crystal	system	functional	remark	electron affinity [eV]
ScBCO	sheet	r²SCAN	doubtful	4.0
ordered AlSe0.5S0.5	sheet	GGA-PBE	doubtful	3.9
ScBiSe2Te	sheet	GGA-PBEsol	doubtful	4.1
ordered Bi2Te1.5Se1.5	sheet, in-plane strain: +2.25%, biaxial	GGA-PBEsol	-	5.2
Sc2Se2Te	sheet	HSE03	doubtful	4.7
elemental phosphorus	sheet	DFT-LDA	-	4.5
stannic sulfide	sheet	HSE	-	4.9
GeSb2SeTe3	sheet, in-plane strain: +1%, biaxial	PBE+D2	doubtful	4.0
cobalt dibromide	sheet	HSE	-	3.9
tungsten(IV) selenide	sheet, lattice parameters set to WS2 values	r²SCAN	-	3.5
HfPtSSe3	sheet	r²SCAN	doubtful	4.8
aluminium monotelluride	sheet	DFT-LDA	-	3.5
ZrTi2SnS8	sheet	PBEsol+SOC	-	5.8
Bi3SbTe6	sheet	GGA-PBE	-	4.5
PbHgBr4	sheet	rSCAN	-	4.7
InS	sheet, on the lattice of InSe	HSE06@PBE	-	4.6
HfZr2Se6	sheet	r²SCAN	-	5.1
SnMgO2	sheet	r²SCAN	doubtful	3.0
ordered Mg0.5Cd0.5Cl2	sheet, lattice parameters set to MgZnCl4 values	GGA-PBE	-	3.3
SnPt2S6	sheet, lattice parameters set to SnPt2Se6 values	GGA-PBE	-	4.9
ordered W0.5Mo0.5S2	sheet, uniaxial ΔL/L0 = +6% along the in-plane direction orthogonal to a shortest lattice vector	GGA-PBEsol	-	4.4
InGaSSe	sheet	GGA-PBE	doubtful	4.7
BiSb5S9	sheet	WC	-	5.2
gallium monotelluride	sheet	r²SCAN	-	3.7
Sb2Te3	sheet	LAK	-	4.3
In2GaSe2S	sheet, uniaxial ε = +0.75% along the shortest lattice translation	HSE06@PBE	-	4.1
chromium phosphorus tetrasulfide	sheet	HSE	-	4.4
Ga2Te2Se	sheet	HSE	-	3.8
Ga4TeSeS2	sheet, +1% biaxial strain in its plane	PBEsol+D3(BJ)	doubtful	4.1
CrPSe4	sheet, in-plane strain: +3%, biaxial	GGA-PBEsol	-	5.2
SnSb2Te4	sheet	HSE	-	4.3
ordered As2S1.5Se1.5	sheet	HSE06@PBE	doubtful	4.1